Calculated properties

When Ca$_\text{Ga}$-Be$_\text{Ga}$ in β-Ga$_{2}$O$_{3}$ (C2/m) (charge 0, at a 6-fold site of Ga and a 4-fold site of Ga, C1 symmetry, local vibrational mode: the highest of 2) is calculated with HSE06 at r²SCAN's lattice (remark: its lab check passed, but had no case like this), the harmonic wavenumber is 923 cm^-1.
We ran DFT (PBEsol) on the band of the Si-O stretch of OH bonded to Si (mixed with the motion of the slab's own bonds; one mode per cell) at the reacting site before the step O-MoCl4* + H2S → O-MoCl3(SH)* + HCl (earlier: MoCl5 binds at O-H and loses Cl as HCl) on hydroxylated (101) face of α-cristobalite SiO$_{2}$ with 4.9 OH nm⁻² present as single silanols (1.6 nm² cell) (remark: such values missed their lab check in r2SCAN+rVV10) and found that its harmonic wavenumber is 890 cm^-1.
When the band of the bend of NH bonded to two Si (the higher in wavenumber of 2 such; one mode per cell) at the reacting site before the step N-MoF5* + NH3 → N-MoF4(NH2)* + HF (earlier: MoF6 binds at N-H and loses F as HF; one surface proton had also moved) on (0001) surface of β-Si$_{3}$N$_{4}$ bearing 6.0 NH$_{2}$ and 6.0 NH per square nanometer (1.5 nm² cell) is calculated with r²SCAN+rVV10 (remark: such values missed their lab check in r2SCAN+rVV10), the harmonic wavenumber is 1227 cm^-1 and the harmonic frequency of the deuterated isotopologue (D replacing H) is 1026 cm^-1.
We ran HSE06 hybrid DFT on O$_\text{Se}$-O$_\text{Se}$ in 2H-WSe$_{2}$ (2H polytype, at the measured lattice, charge 0, D3h symmetry, local vibrational mode: the highest of 4, shared by the defect's O and O) and found that its harmonic wavenumber is 687 cm^-1.
When N on O's site next to Si on Y's site in cubic Y2O3 (Ia-3) (charge 0, C1 symmetry, local vibrational mode: the highest of 4, mainly a stretch of Si-N) is calculated with RPBE at r²SCAN's lattice (remark: its lab check passed, but had no case like this), the harmonic wavenumber is 781 cm^-1.
We ran r²SCAN+rVV10 on the band of the umbrella of CH3 bonded to In (2 modes per cell) at the reacting site after the step O-H* + InMe3 → O-InMe2* + CH4 on hydroxylated monoclinic HfO$_{2}$(-111) with terminal and bridging OH densities of 2.3 and 2.3 nm⁻² respectively (1.3 nm² cell) (remark: such values missed their lab check in r2SCAN+rVV10; noisy force constants; the product may have lower forms) and found that its harmonic vibrational frequency (intensity-weighted average) is 1183 cm^-1 and its harmonic frequency of the deuterated isotopologue (D replacing H) is 913 cm^-1.
We ran rev-vdW-DF2 on the band of the rock of CH3 bonded to Si (mixed with the antisymmetric Si-C stretch of CH3 bonded to Si; the lower in wavenumber of 2 such; 2 modes per cell) at the reacting site after the step O-H* + SiMe3(NMe2) → O-SiMe3* + HNMe2 on hydroxylated monoclinic ZrO$_{2}$(-111) (bridging OH density 4.5 nm⁻²) (1.3 nm² cell) (remark: such values missed their lab check in r2SCAN+rVV10; the product may have lower forms) and found that its harmonic vibrational frequency (intensity-weighted average) is 742 cm^-1.
When V$_\text{Si}$-B$_\text{Ge}$ in zinc-blende Si$_{0.5}$Ge$_{0.5}$ (an ordered alloy, charge +1, C3v symmetry, local vibrational mode: the 3rd highest of 4, in a phonon gap) is calculated with r2SCAN meta-GGA (remark: its lab check passed, but had no case like this), the harmonic wavenumber is 290 cm^-1, the harmonic vibrational frequency (64-site supercell, single k-point) is 286 cm^-1 and the harmonic LVM frequency for ¹⁰B instead of ¹¹B at the defect B site is 294 cm^-1.
We ran DFT (PBEsol) on the band of the rock of CH3 bonded to Ga (mixed with the rock of CH3 bonded to Si; the highest in wavenumber of 3 such; one mode per cell) at the reacting site after the step Ga(CH3)3(g) → Ga(CH3)2* + CH3* (at two bonded surface atoms (bare Si and bare Si)) on otherwise H-covered Si(110) (1.3 nm² cell) (remark: the product may have lower forms) and found that its harmonic wavenumber is 745 cm^-1.
We ran DFT (PBEsol) on the band of the in-plane vibration of H bonded to three Mo (mixed with the up-and-down vibration of H bonded to three Mo; the 3rd highest in wavenumber of 3 such; 2 modes per cell) at the reacting site after the step SiH3* → SiH2* + H* (earlier: SiH4 dissociates at its bond to H) on bare Mo(110) (1.1 nm² cell) (remark: such values missed their lab check in r2SCAN+rVV10; the product may have lower forms) and found that its harmonic vibrational frequency (intensity-weighted average) is 796 cm^-1.
We ran PBEsol at r²SCAN's lattice on V$_\text{N}$-B$_\text{Al}$ in AlN (charge +3, Cs symmetry, local vibrational mode: the highest of 2) and found that its harmonic wavenumber is 993 cm^-1.
We ran HSE06 at r²SCAN's lattice on H$_\text{i}$-V$_\text{Te}$ in CdTe (charge +1, C2v symmetry, local vibrational mode: the 3rd highest of 3, a bend or wag of H across its bonds to Cd and Cd) and found that its harmonic vibrational frequency (64-site supercell, single k-point) is 492 cm^-1.
When the band of the Si-O stretch of O bonded to Ga and Si (mixed with the Si-O stretch of OH bonded to Si; one mode per cell) at the reacting site after the step O-Si(SiCl3)Cl2* + H2O → O-Si(SiCl3)Cl(OH)* + HCl (earlier: Si2Cl6 binds at O-H and loses Cl as HCl; SiCl3 = trichlorosilyl) on OH-terminated amorphous InGaZnO$_{4}$ (6.9 OH nm⁻²) (1.2 nm² cell) is calculated with r²SCAN+rVV10 (remark: such values missed their lab check in r2SCAN+rVV10; one small patch, and a learned potential made the glass; the product may have lower forms), the harmonic wavenumber is 1058 cm^-1 and the harmonic frequency of the deuterated isotopologue (D replacing H) is 1058 cm^-1.
We ran PBEsol at r²SCAN's lattice on H$_\text{i}$-V$_\text{O}$ in tetragonal HfSiO$_{4}$ (I4$_{1}$/amd) (charge -2, C1 symmetry, local vibrational mode: the only one) and found that its harmonic vibrational frequency (96-site supercell, single k-point) is 1662 cm^-1.
When the band of the O-H stretch of weakly hydrogen-bonded OH bonded to two Al (one mode per cell) at the reacting site after the step O-H* + MoOCl4 → O-MoOCl3* + HCl on hydroxylated α-Al$_{2}$O$_{3}$(0001) surface with 15.3 bridging OH groups per nm² (1.4 nm² cell) is calculated with DFT (PBEsol) (remark: such values missed their lab check in r2SCAN+rVV10; the product may have lower forms), the harmonic wavenumber is 3544 cm^-1.
When the band of the symmetric Mo-O stretch of O bonded to In and Mo (one mode per cell) at the reacting site after the step MoO2Cl2 → MoO2Cl* + Cl* on bare InP(110) (1.5 nm² cell) is calculated with rev-vdW-DF2 (remark: the product may have lower forms), the harmonic wavenumber is 877 cm^-1.
We ran r²SCAN+rVV10 on a gain peak (mostly the symmetric C-H stretch of CH3 bonded to N; the higher in wavenumber of 2 such) in the infrared difference spectrum (after less before, reacting groups only, field normal to the surface, 20 cm-1 line width) of the step Hf(NEtMe)4 → Hf(NEtMe)3* + NEtMe* on adsorbate-free Ge(100) with tilted dimers in a p(2×2) arrangement (1.3 nm² cell) (remark: the product may have lower forms) and found that its harmonic wavenumber is 2980 cm^-1.
We ran r2SCAN meta-GGA on P$_\text{N}$-Be$_\text{Ga}$ in GaN (charge +1, C1 symmetry, local vibrational mode: the 8th highest of 8, mostly of atoms other than the defect's Be, in a phonon gap) (remark: its lab check passed, but had no case like this) and found that its harmonic wavenumber is 365 cm^-1.
When the band of the Mo-O stretch of O bonded to Ir and Mo (one mode per cell) at the reacting site after the step MoO2Cl2 → MoOCl2* + O* on bare Ir(111) (1.0 nm² cell) is calculated with DFT (PBEsol) (remark: such values missed their lab check in r2SCAN+rVV10; the product may have lower forms), the harmonic wavenumber is 818 cm^-1.
We ran RPBE at r²SCAN's lattice on W on Hf's site next to interstitial H in HfZrO4 (Pc) (polar orthorhombic phase, Hf and Zr in alternate (001) planes, charge +1, C1 symmetry, local vibrational mode: the 2nd highest of 3, a bend or wag of H across its bond to O) and found that its harmonic wavenumber is 983 cm^-1.
When H$_\text{i}$-Al$_\text{La}$ in hexagonal La$_{2}$O$_{3}$ (P-3m1) (charge -1, Cs symmetry, local vibrational mode: the 7th highest of 7, mainly a stretch of O-Al) is calculated with r2SCAN meta-GGA (remark: its lab check passed, but had no case like this), the harmonic wavenumber is 606 cm^-1 and the harmonic vibrational frequency with ¹⁸O substituted for ¹⁶O at an O site 1.81 Å from the defect Al atom is 594 cm^-1.
We ran r2SCAN meta-GGA on N$_\text{As}$-Ga$_\text{As}$ in GaAs (charge -2, Cs symmetry, local vibrational mode: the 2nd highest of 3) and found that its harmonic wavenumber is 451 cm^-1, its harmonic vibrational frequency (64-site supercell, single k-point) is 443 cm^-1 and its harmonic wavenumber after ¹⁴N → ¹⁵N isotopic substitution at the defect N atom is 437 cm^-1.